DFT results

| Formula | Symmetry | Case | Method | Result | observed |
|---|---|---|---|---|---|
| MgGeAs2 | I-42d | at 0.5 GPa | DFT-PBEsol | shear modulus (VRH average) 24.65 GPa; VRH Young's modulus 64.95 GPa; stiffness matrix element C11 88.06 GPa; stiffness matrix element C12 46.05 GPa; stiffness matrix element C13 49.98 GPa | - |
| Hg5ZnS2Te4 | P3m1 | +2% uniaxial strain parallel to [1-100] | PET-OMat-S (machine-learned potential) | volume per atom 33 Å³/atom | - |
| B-Ta2O5 | C2/c | +2.25% uniaxial strain along [100] | evGW0@r2SCAN | calculated band-gap energy 4.7 eV | unstrained Ta2O5 (phase not stated): band gap = 4.2 eV (300 K) |
| MgLa2Te4 | R-3m | - | r2SCAN+rVV10 | harmonic mean of the directional hole effective masses 0.788 m_e | - |
| AuAgPd6In4 | P3m1 | - | DFT-r2SCAN | theoretical density 11.30 g/cm3; average distance from each atom to its closest neighbor 2.739 Å; lattice constant a 4.553 Å; length of lattice vector c 11.48 Å; mean first-shell distance at the Pd site 2.956 Å | - |
| Hg2SeS | P-4m2 | - | RPA@r2SCAN | heat of formation -0.2 eV/atom | - |
| Ru3Zn2Sn | P-3m1 | - | PET-OMat-S (machine-learned potential) | heat of formation 0.1 eV/atom | - |
| silver indium telluride (AgInTe2) | P3m1 | biaxially strained by +1.6% in the (0001) plane | DFT-PBEsol | lattice constant a 4.631 Å; length of lattice vector c 7.291 Å; theoretical density 5.859 g/cm3; average distance from each atom to its closest neighbor 2.759 Å; shortest Te–X distance (X in the first shell) 2.721 Å; d_max from Te to its first coordination shell 2.930 Å | unstrained AgInTe2 (chalcopyrite, I-42d): density = 6.08 g/cm³ |
| Cs2NaLi2Br5 | P1 | +3% uniaxial strain along [100] | TASK | harmonic mean of the directional hole effective masses 2.493 m_e | - |
| NiTlTe | C2/m | - | DFT-r2SCAN | electronic density of states near the Fermi level (within about 0.2 eV) 0.311 states/eV per atom | - |
| PbHg4Se2Te3 | C2/m | - | SevenNet-0 (machine-learned potential) | frequency of the lowest Γ-point optical mode (negative values denote imaginary frequencies) -61.93 1/cm | - |
| Sn6H16O4P2 | P-1 | biaxially strained by -0.75% in the (100) plane | DFT-r2SCAN | conduction-band effective mass 0.56 m_e | - |
| Sr2Zn4Ga3Sn | P-4m2 | - | PET-MAD-S 1.6 (machine-learned potential) | bulk modulus K 54 GPa | - |
| TiTaRu2Ga4 | P4mm | - | DFT-PBEsol | heat of formation -0.3 eV/atom | - |
| RhNi3Ag2 | Amm2 | - | DFT-PBEsol | electronic density of states near the Fermi level (within about 0.2 eV) 1.439 states/eV per atom; spin polarization near the Fermi level -61.26 %; maximum atom-resolved spin moment 0.629 μB | - |
| Ga4GeSb2Se | I-42m | - | PBE0 | calculated lowest direct bandgap 1.200 eV | - |